Calculated properties

1. n = 2 Ruddlesden–Popper Sr3Ti2O7, Mg_Ti, on 1 of 8 sublattice sites: HSE06 calculated largest gap near EF 2.315 eV, calculated E_LUMO − E_HOMO 1.053 eV, total spin moment per cell 2 μB, maximum local spin moment 0.465 μB; vs expt.: undoped Sr3Ti2O7 (layered perovskite, I4/mmm): band gap = 3.2 eV